We ran PBEsol ΔSCF on r2SCAN+rVV10 geometries on a surface Co atom (bonded to 9 Co, and to Si of the adsorbate; level with the adsorbate-free surface's top heavy atom; one of 2 alike) beside the adsorbed product of the step SiMe3* → SiMe2* + Me* (earlier: SiMe3(NMe2) dissociates at its bond to NMe2) on clean (0001) surface of cobalt (at a coverage of 1.19/nm²) (remark: its lab check passed, but had no case like this; its calibration, in a metal, may not carry over; the product may have lower forms; about the mean of a spin-split line) and found that its Co 2p3/2 core-level binding energy relative to E<sub>F</sub> (calibrated against one experimental peak) is 778.25 eV.
We ran PBEsol ΔSCF on r2SCAN+rVV10 geometries on a surface Co atom (bonded to 7 Si, and to C of the adsorbate; 0.3 Å below the adsorbate-free surface's top heavy atom) beside reacted COS (split into CO (on Co) and S (on Co and Si)) on bare CoSi2(111), ending in a Si-Co-Si trilayer (coverage 0.91 per nm²) (remark: its lab check passed, but had no case like this; its calibration, in a metal, may not carry over; other products may be lower) and found that its Co 2p3/2 core-level binding energy relative to E<sub>F</sub> (calibrated against one experimental peak) is 779.12 eV.